DFT results

CoRh (R3̄m), (112̄0) surface, t_film = 7.9 Å; GGA-PBE; workfunction 4.4 eV
MnP-type PtGe (Pnma), (010) surface, t_film = 5.6 Å; GGA-PBE; workfunction 4.7 eV
ordered W₀.₅Mo₀.₅S₂, gallium replacing tungsten (GaW) in a sheet, doped with 25% gallium; TPSS; workfunction 5.6 eV
Co₂LaGe (R3̄m), (112̄0) surface, t_film = 4.0 Å; vdW-DF; workfunction 2.8 eV
Cr, (111) film, about 11 Å thick, with Co for the outermost Cr; rVV10; workfunction 4.8 eV
fluorite-type In₂Au, (111) surface, t_film = 15.5 Å; GGA-PBE; workfunction 3.9 eV
PdPtGe₂ (Pmc2₁), (010) surface, t_film = 18.8 Å; GGA-PBE; workfunction 4.7 eV
CrTiCN (R3m), (112̄0) surface, t_film = 4.4 Å; GGA-PBEsol (remark: not the ground state); workfunction 4.2 eV